Computed values

r²SCAN on an unrelaxed geometry taken from a crystal gives gaseous Fe(C8H13O3)3 (C8H13O3 has SMILES CC([O-])=CC(=O)OC(C)(C)C) (from the crystalline phase in P21/c with Z_prim = 4) a S = 3/2 − S = 5/2 energy difference of 97 kJ/mol and a S = 1/2 − S = 5/2 energy difference of 101 kJ/mol.